Simulation summary

- reaction Ru(EtCp)(dmpd)* → Ru(dmpd)* + (EtCp)* on Ru(10-15) precovered with 1.2 dmpd per nm², 1.69 nm² cell, dmpd: 2,4-dimethylpentadienyl: optB88-vdW//rev-vdW-DF2 (remark: the same calculation in rev-vdW-DF2 missed its lab check on clean surfaces' barriers; the barrier may be far too high, as the path may not begin at the reactant's lowest pose; the clean surface's value is doubtful; it binds differently on the clean surface) energy of the transition state less that on the clean surface, both relative to the gas 2.53 eV
- reaction H2* → 2 H* on Si-terminated PtSi(011) (axes b < a < c) precovered with 11.4 F per nm², 1.58 nm² surface supercell: RPBE//rev-vdW-DF2 (remark: the layer has a lower arrangement that the search missed; the surface itself rearranges; counts from the reactant's rearranged layer; the search may have missed a lower arrangement of the layer; may include a further rebuilding of the surface; the layer is metastable; the clean surface was searched harder than the layer) energy of the transition state less that on the clean surface, both relative to the gas 1.24 eV
- reaction Ru(chd)(CO)3* → Ru(cyclo[CH2CHCHCHCHCH])(CO)3* + H* on Al-terminated RuAl(100) precovered with 22.3 Ru per nm², 1.61 nm² cell, chd: 1,3-cyclohexadiene: RPBE//rev-vdW-DF2 (remark: the program warned about an electronic state; the layer rearranges into a higher form than its reference, and a lower one may exist; the search may have missed a lower arrangement of the layer; it binds differently on the clean surface; further bonds break past the saddle) energy of the transition state less that on the clean surface, both relative to the gas -2.85 eV
- the reaction HCOOH* → HCO* + OH* on Mo(321) precovered with 2.4 (Cp) per nm², 1.67 nm² cell: rev-vdW-DF2 (remark: this method missed its lab check on clean surfaces' barriers; the layer has a lower arrangement that the search missed; the clean surface's cell may differ in width) energy of the transition state less that on the clean surface, both relative to the gas 0.03 eV
- H loss from Si3H8* to give SiH3SiHSiH3* and H* on the Si-terminated (110) facet of Mo3Si already carrying 17.0 O adatoms per nm², 1.35 nm² surface supercell: RPBE//rev-vdW-DF2 (remark: the layer has a lower arrangement that the search missed; the saddle has no imaginary mode on a rigid slab; the surface itself rearranges; counts from the reactant's rearranged layer; the top may be too high, as its layer is in a higher form than the reactant's; the search may have missed a lower arrangement of the layer; may include a further rebuilding of the surface; it binds differently on the clean surface) energy of the transition state less that on the clean surface, both relative to the gas 2.57 eV
- the reaction chd* → cyclo[CH2CHCHCHCHCH]* + H* on Rh(111) precovered with 1.9 (Cp) per nm², 1.57 nm² cell, chd: 1,3-cyclohexadiene: rev-vdW-DF2 (remark: this method missed its lab check on clean surfaces' barriers; the clean surface's cell may differ in width; the clean surface's value is doubtful) energy of the transition state less that on the clean surface, both relative to the gas 0.30 eV
- reaction Ir(cod)(Cp)* + O* → Ir(cyclo[CCH2CH2CHCHCH2CH2CH])(Cp)* + OH* on Ir(111) precovered with 7.4 O per nm², 1.61 nm² cell, cod: 1,5-cyclooctadiene: r2SCAN+rVV10//rev-vdW-DF2 (remark: the same calculation in rev-vdW-DF2 missed its lab check on clean surfaces' barriers; the barrier may be too high, as the path starts above the reactants' lowest state; the clean surface's cell may differ in width) energy of the transition state less that on the clean surface, both relative to the gas 1.39 eV
- reaction Cu(P(CH3)3)(acac)* → Cu(P(CH3)3)* + acac* on Al-terminated θ-CuAl2(001) precovered with 5.5 CH3 per nm², 1.83 nm² cell, acac: acetylacetonate: r2SCAN+rVV10//rev-vdW-DF2 (remark: the same calculation in rev-vdW-DF2 missed its lab check on clean surfaces' barriers; the surface itself rearranges; the layer rearranges into a higher form than its reference, and a lower one may exist; only an estimate, as no saddle converged; the clean surface's value is doubtful) energy of the transition state less that on the clean surface, both relative to the gas 0.71 eV